DFT results

intermetallic V₂Ir₉Zn (space group #123), Cr_V defect, sublattice concentration 1/8 | vdW-DF2 (remark: doubtful: it includes the strain energy of another functional's geometry) | energy of substitution: 1.16 eV
magnesium vanadium oxide (MgV₂O₄) (space group #141), Na_Mg defect, sublattice concentration 1/4 | DFT-HSE06 (remark: not the ground state; doubtful: it includes the strain energy of another functional's geometry) | energy of substitution: 2.55 eV
lithium nickel silicide (LiNi₂Si) (space group #225), Sb_Si defect, sublattice concentration 1/8 | DFT-HSE06 | energy of substitution: 0.75 eV
intermetallic LaPtAl (space group #62), Ir_Pt defect, sublattice concentration 1/8 | PET-OMat-S (machine-learned potential) | energy of substitution: 0.57 eV